First-principles data

1. OH/4H-SiC(0001) (1 OH on every top-layer Si), surface O atom (bonded to H and Si, and to Al of the adsorbate; donating an H bond to O; 0.1 Å above the adsorbate-free surface's top heavy atom) beside intact adsorbed AlMe2Cl, 1.02 nm⁻² coverage: PBEsol ΔSCF on r2SCAN+rVV10 geometries (remark: its lab check passed, but had no case like this; an idealized termination) core-level O 1s binding energy (from the vacuum level of the adsorbate-free surface, calibrated to one measured line) 537.39 eV
2. Rh(111) (clean surface), O atom (bonded to H and O) of intact adsorbed H2O2, 1.01 nm⁻² coverage: RPBE ΔSCF on r2SCAN+rVV10 geometries (remark: at best metastable, as a reacted form is lower) core-level O 1s binding energy (from the Fermi level, calibrated to one measured line) 531.63 eV
3. monoclinic HfO2(-111) hydroxylated to 2.3 bridged and 2.3 terminal OH groups/nm², O atom (bonded to N, and to Hf of the surface) of intact adsorbed N2O, 0.76 nm⁻² coverage: r2SCAN ΔSCF on r2SCAN+rVV10 geometries (remark: its lab check passed, but had no case like this; less sure, as electrons probably drifted into a level that the hole pulls down) core-level O 1s binding energy (from the vacuum level of the adsorbate-free surface, calibrated to one measured line) 540.76 eV, core-level O 1s binding-energy shift (relative to the substrate's own line) 5.56 eV, final-state (screening) part of the O 1s shift (relative to the substrate's own line) 1.77 eV
4. bare Si(100), with buckled dimers (p(2×2)), O atom (in C5O5W; bonded to C; O-C 1.14 Å) of reacted W(CO)6 (split into C5O5W (on Si) and CO (on Si)), coverage 0.85 per nm²: HSE06 ΔSCF on r2SCAN+rVV10 geometries (remark: its lab check passed, but had no case like this; other products may be lower; less sure, as electrons probably drifted into a level that the hole pulls down) core-level O 1s binding energy (from the vacuum level of the adsorbate-free surface, calibrated to one measured line) 538.71 eV
5. amorphous SiO2 capacitor with W(110) electrodes and 1.8 excess O atoms per nm², O atom (bonded to 2 Si at 1.62 to 1.63 Å with an angle of 133°; 3.2 Å into the amorphous SiO2 from the electrode's outer plane) in a stack: r2SCAN ΔSCF (remark: atoms' shifts narrowly missed their lab check; one small model of the interface; the stack has a lower, rebuilt form; the oxide's binding energies are probably too high) core-level O 1s binding energy (from the Fermi level, calibrated to one measured line) 532.33 eV
6. (101) surface of α-cristobalite SiO2 with a single-silanol density of 4.9 nm⁻², surface O atom (bonded to Si, and to Zn of the adsorbate; 0.3 Å below the adsorbate-free surface's top heavy atom) beside the adsorbed product of the step Zn-O-H* + HfCl4 → Zn-O-HfCl3* + HCl (earlier: ZnMe2 binds at O-H and loses Me as CH4, then H2O replaces the grafted group's Me with OH, releasing CH4), 0.61 nm⁻² coverage: r2SCAN ΔSCF on r2SCAN+rVV10 geometries (remark: its lab check passed, but had no case like this; the product may have lower forms) core-level O 1s binding energy (from the vacuum level of the adsorbate-free surface, calibrated to one measured line) 536.45 eV, core-level O 1s binding-energy shift (relative to the substrate's own line) -1.52 eV, initial-state part of the O 1s shift (relative to the substrate's own line) -1.12 eV, final-state (screening) part of the O 1s shift (relative to the substrate's own line) -0.40 eV
7. hydroxylated monoclinic ZrO2(-111) surface (4.5 bridging OH/nm²), O atom (bonded to H and C; donating an H bond to O) of intact adsorbed acetic acid, 0.75 nm⁻² coverage: PBEsol ΔSCF on r2SCAN+rVV10 geometries (remark: its lab check passed, but had no case like this; at best metastable, as a reacted form is lower; a bond of the surface opens) core-level O 1s binding energy (from the vacuum level of the adsorbate-free surface, calibrated to one measured line) 537.61 eV, core-level O 1s binding-energy shift (relative to the substrate's own line) 2.78 eV
8. Ru(0001) slab with H adatoms in threefold fcc sites at full monolayer coverage, O atom (in HO4Ru; bonded to Ru; one of 2 alike) of reacted RuO4 (turned into HO4Ru (with H from the slab, on Ru)), 0.99 nm⁻² coverage: RPBE ΔSCF on r2SCAN+rVV10 geometries (remark: its lab check passed, but had no case like this; other products may be lower) core-level O 1s binding energy (from the Fermi level, calibrated to one measured line) 529.35 eV
9. bare (100) face of TiN, O atom (bonded to H and C, and to Ti of the surface; donating an H bond to N) of intact adsorbed iPrOH, 0.86 nm⁻² coverage: r2SCAN ΔSCF on r2SCAN+rVV10 geometries (remark: its lab check passed, but had no case like this; the hole is probably overscreened in this small cell) core-level O 1s binding energy (from the Fermi level, calibrated to one measured line) 534.22 eV
10. bare Mo(110), O atom (in CO; bonded to C, and to 2 Mo of the surface; one of 2 alike) of the adsorbed product of the step Co(C5H5)(CO)* → Co(C5H5)* + CO* (earlier: CoCp(CO)2 dissociates at its bond to CO), coverage 0.89 per nm²: r2SCAN ΔSCF on r2SCAN+rVV10 geometries (remark: its lab check passed, but had no case like this; the product may have lower forms) core-level O 1s binding energy (from the Fermi level, calibrated to one measured line) 531.61 eV
11. Ir(111)-(2×2) with 0.25 ML of O in fcc sites, surface O atom (bonded to 3 Ir, and to Hf of the adsorbate; 0.1 Å above the adsorbate-free surface's top heavy atom) beside intact adsorbed Hf(NMe2)4, 0.98 nm⁻² coverage: r2SCAN ΔSCF on r2SCAN+rVV10 geometries (remark: its lab check passed, but had no case like this) core-level O 1s binding energy (from the Fermi level, calibrated to one measured line) 530.41 eV
12. bare CoSi2(111) slab whose topmost trilayer is Si–Co–Si, O atom (bonded to C, and to Si of the surface; accepting an H bond from O) of intact adsorbed acetylacetone (enol), 0.91 nm⁻² coverage: PBEsol ΔSCF on r2SCAN+rVV10 geometries (remark: its lab check passed, but had no case like this) core-level O 1s binding energy (from the Fermi level, calibrated to one measured line) 531.40 eV
13. hydroxylated α-Al2O3(0001), with 15.3 bridging OH per nm², surface O atom (bonded to H and 2 Al, and to Sn of the adsorbate; donating 2 H bonds to O; level with the adsorbate-free surface's top heavy atom) beside intact adsorbed SnF4, coverage 0.73 per nm²: HSE06 ΔSCF on r2SCAN+rVV10 geometries (remark: its lab check passed, but had no case like this; at best metastable, as a reacted form is lower; a bond of the surface opens) core-level O 1s binding energy (from the vacuum level of the adsorbate-free surface, calibrated to one measured line) 536.12 eV, core-level O 1s binding-energy shift (relative to the substrate's own line) 1.96 eV
14. bare amorphous InGaZnO4, surface O atom (bonded to Ga, Zn and In, and to Mg of the adsorbate; 2.0 Å below the adsorbate-free surface's top heavy atom) beside reacted MgCp2 (split into C5H5Mg (on O and Zn) and C5H5 (on In)), coverage 0.86 per nm²: r2SCAN ΔSCF on r2SCAN+rVV10 geometries (remark: its lab check passed, but had no case like this; one small patch, and a learned potential made the glass; other products may be lower) core-level O 1s binding energy (from the vacuum level of the adsorbate-free surface, calibrated to one measured line) 536.33 eV, core-level O 1s binding-energy shift (relative to the substrate's own line) 0.29 eV, initial-state part of the O 1s shift (relative to the substrate's own line) 0.18 eV, final-state (screening) part of the O 1s shift (relative to the substrate's own line) 0.11 eV
15. fluorinated bixbyite Y2O3(111), with 3.1 bridging F per nm², surface O atom (bonded to 4 Y; 1.8 Å below the surface's top heavy atom; one of 12 alike): PBEsol ΔSCF on r2SCAN+rVV10 geometries (remark: its lab check passed, but had no case like this) core-level O 1s binding energy (from the vacuum level, calibrated to one measured line) 534.10 eV, core-level O 1s binding-energy shift (relative to the substrate's own line) -0.12 eV
16. hydrogen-passivated Si0.5Ge0.5(100)-2×1 surface (one H on each dimer atom), O atom (in C3H7O2; bonded to C, and to Si of the surface) of reacted EtCOOH (turned into C3H7O2 (with H from the slab, on Si)), 0.82 nm⁻² coverage: PBEsol ΔSCF on r2SCAN+rVV10 geometries (remark: one random arrangement of the alloy; other products may be lower) core-level O 1s binding energy (from the vacuum level of the adsorbate-free surface, calibrated to one measured line) 536.45 eV
17. gaseous triisopropoxooxovanadium (VO(OiPr)3), O atom (bonded to V), isolated, in vacuum: r2SCAN ΔSCF on r2SCAN+rVV10 geometries (remark: its lab check passed, but lacked some of these elements) core-level O 1s binding energy (from the vacuum level, calibrated to one measured line) 536.43 eV, core-level O 1s binding-energy shift (relative to O bonded to 2 H in gaseous H2O) -3.47 eV, initial-state part of the O 1s shift (relative to O bonded to 2 H in gaseous H2O) -0.09 eV, final-state (screening) part of the O 1s shift (relative to O bonded to 2 H in gaseous H2O) -3.38 eV
18. (10-10)-oriented AlN whose outermost Al atoms each carry one OH and whose outermost N atoms each carry one H, surface O atom (bonded to Al, and to Si of the adsorbate; level with the adsorbate-free surface's top heavy atom) beside the adsorbed product of the step O-H* + SiMe3(NMe2) → O-SiMe3* + HNMe2, 1.08 nm⁻² coverage: PBEsol ΔSCF on r2SCAN+rVV10 geometries (remark: its lab check passed, but had no case like this; the surface is metastable, as it has a lower form; the product may have lower forms) core-level O 1s binding energy (from the vacuum level of the adsorbate-free surface, calibrated to one measured line) 535.68 eV
19. bare bixbyite In2O3(111), surface O atom (bonded to In, and to Mo of the adsorbate; 1.1 Å above the adsorbate-free surface's top heavy atom) beside the adsorbed product of the step MoO2Cl2 → MoO2Cl* + Cl*, coverage 0.56 per nm²: PBEsol ΔSCF on r2SCAN+rVV10 geometries (remark: its lab check passed, but had no case like this; the product may have lower forms) core-level O 1s binding energy (from the vacuum level of the adsorbate-free surface, calibrated to one measured line) 536.52 eV, core-level O 1s binding-energy shift (relative to the substrate's own line) 1.42 eV
20. surface-hydroxylated anatase TiO2(001) (4.7 OH_t/nm²), surface O atom (bonded to Ti, and to Hf of the adsorbate; accepting an H bond from O; 0.1 Å above the adsorbate-free surface's top heavy atom) beside reacted Hf(NMe2)4 (turned into C8H25HfN4 (with H from the slab, on O and Ti)), 0.78 nm⁻² coverage: r2SCAN ΔSCF on r2SCAN+rVV10 geometries (remark: its lab check passed, but had no case like this; the real surface's full reconstruction is left out; other products may be lower) core-level O 1s binding energy (from the vacuum level of the adsorbate-free surface, calibrated to one measured line) 535.46 eV, core-level O 1s binding-energy shift (relative to the substrate's own line) -0.19 eV, initial-state part of the O 1s shift (relative to the substrate's own line) -0.44 eV, final-state (screening) part of the O 1s shift (relative to the substrate's own line) 0.25 eV
21. amorphous Al2O3 sandwiched between two W(110) electrodes, O atom (bonded to 1 Al at 1.77 Å and 1 W at 1.89 Å with an angle of 150°; 2.3 Å into the amorphous Al2O3 from the electrode's outer plane) in a stack: PBEsol ΔSCF on r2SCAN geometries (remark: atoms' shifts narrowly missed their lab check; one small model of the interface; the stack has a lower, rebuilt form; the oxide's binding energies are probably too high) core-level O 1s binding energy (from the Fermi level, calibrated to one measured line) 530.78 eV
22. bare (110) face of RuAl, O atom (in Cl2MoO2; bonded to Mo, and to Al and 2 Ru of the surface) of reacted MoO2Cl2 (split into Cl2MoO (on Al and Ru) and O (on Al and Ru)), 1.00 nm⁻² coverage: RPBE ΔSCF on r2SCAN+rVV10 geometries (remark: its lab check passed, but had no case like this; other products may be lower) core-level O 1s binding energy (from the Fermi level, calibrated to one measured line) 530.13 eV
23. NH2- and NH-covered beta-phase Si3N4(0001) (6.0 and 6.0 per nm², respectively), O atom (in C6H15O3Si; bonded to C and Si; accepting an H bond from N; one of 3 alike) of the adsorbed product of the step N-H* + Si(OEt)4 → N-Si(OEt)3* + EtOH, 0.67 nm⁻² coverage: PBEsol ΔSCF on r2SCAN+rVV10 geometries (remark: its lab check passed, but had no case like this; the product may have lower forms) core-level O 1s binding energy (from the vacuum level of the adsorbate-free surface, calibrated to one measured line) 536.42 eV
24. amorphous Al2O3 sandwiched between two Mo(110) electrodes, O atom (bonded to 2 Al at 1.75 to 1.81 Å and 2 Mo at 2.26 to 2.46 Å; 1.9 Å into the amorphous Al2O3 from the electrode's outer plane) in a stack: r2SCAN ΔSCF (remark: atoms' shifts narrowly missed their lab check; one small model of the interface; the stack has a lower, rebuilt form; the oxide's binding energies are probably too high) core-level O 1s binding energy (from the Fermi level, calibrated to one measured line) 531.33 eV
25. W(110) (clean surface), O atom (in C5MoO5; bonded to C, and to W of the surface; one of 2 alike) of reacted Mo(CO)6 (split into C5MoO5 (on W) and CO (on W)), 0.88 nm⁻² coverage: r2SCAN ΔSCF on r2SCAN+rVV10 geometries (remark: its lab check passed, but had no case like this; other products may be lower) core-level O 1s binding energy (from the Fermi level, calibrated to one measured line) 530.59 eV
26. bare cubic TaN(100), distorted, O atom (bonded to C, and to Ta of the surface; O-C 1.28 Å, O-surface Ta 2.10 Å; one of 2 alike) of intact adsorbed Mo(CO)6, coverage 0.65 per nm²: r2SCAN ΔSCF on r2SCAN+rVV10 geometries (remark: its lab check passed, but had no case like this; the thin slab distorts; the surface is metastable, as it has a lower form; the slab is probably too thin, so it may be 0.4 eV off) core-level O 1s binding energy (from the Fermi level, calibrated to one measured line) 531.63 eV
27. TiN(001)/monoclinic HfO2(010)/TiN(001) capacitor with excess oxygen (3.7 atoms/nm²), O atom (bonded to 1 Al at 1.87 Å, 2 Hf at 2.08 to 2.56 Å and 1 Ti at 2.08 Å; bonded to the added Al; 2.0 Å into the monoclinic HfO2(010) from the electrode's outer plane) at Al on N's site (2.4 Å into the monoclinic HfO2(010) from the electrode's outer plane) in a stack: r2SCAN ΔSCF (remark: atoms' shifts narrowly missed their lab check; one small model of the interface; includes a wider rearrangement of the stack; atoms move off their sites; the oxide's binding energies are probably too high) core-level O 1s binding energy (from the Fermi level, calibrated to one measured line) 531.17 eV
28. Cu(111) (clean surface), O atom (bonded to O, and to 2 Cu of the surface; one of 2 alike) of intact adsorbed O2, 1.14 nm⁻² coverage: r2SCAN ΔSCF on r2SCAN+rVV10 geometries core-level O 1s binding energy (from the Fermi level, calibrated to one measured line) 530.21 eV
29. fluorinated MgO(111), with 13.1 bridging F per nm², surface O atom (bonded to 6 Mg; 2.2 Å below the surface's top heavy atom; one of 12 alike): r2SCAN ΔSCF on r2SCAN+rVV10 geometries (remark: its lab check passed, but had no case like this) core-level O 1s binding energy (from the vacuum level, calibrated to one measured line) 536.69 eV
30. W(001)/orthorhombic Hf0.5Zr0.5O2/W(001) stack with 6.0 extra O atoms per nm², O atom (bonded to 1 W at 1.85 Å and 1 Hf at 1.95 Å with an angle of 127°; 2.7 Å from the defect's centre; 1.5 Å into the orthorhombic Hf0.5Zr0.5O2 from the electrode's outer plane that the polarization points away from) at F on O's site (1.9 Å into the orthorhombic Hf0.5Zr0.5O2 from the electrode's outer plane that the polarization points away from) in a stack: r2SCAN ΔSCF (remark: atoms' shifts narrowly missed their lab check; one small model of the interface; the stack has a lower, rebuilt form; the oxide's binding energies are probably too high) core-level O 1s binding energy (from the Fermi level, calibrated to one measured line) 530.30 eV
31. (0001) face of wurtzite-structure ZnO after hydroxylation, carrying 5.6 OH bridges per nm², O atom (in C5H7O2; bonded to C, and to Zn of the surface; one of 2 alike) of reacted acetylacetone (enol) (split into C5H7O2 (on Zn) and H (on O)), 0.92 nm⁻² coverage: PBEsol ΔSCF on r2SCAN+rVV10 geometries (remark: the slab has an unscreened polarization field; the slab's own field lowers the top's lines by roughly 0.2 eV against the substrate's; other products may be lower) core-level O 1s binding energy (from the vacuum level of the adsorbate-free surface, calibrated to one measured line) 534.98 eV, core-level O 1s binding-energy shift (relative to the substrate's own line) 1.45 eV